Computed values

[DFT-r2SCAN] In diffusion along the Σ11 symmetric tilt grain boundary of fcc Cu with boundary plane (113) and tilt axis [1-10] (remark: this method missed its lab check): energy of the substitutional In above the most stable state of In there = 0.00 eV, energy of the pair of substitutional In and a vacancy on Cu sites above the most stable state of In there = 0.49 eV